Within MS-B86bl, SnGe7C4 [P3m1] (+1% uniaxial strain along [11-20], other dimensions held) is found to have a computed VBM–CBM gap of 0.00 eV.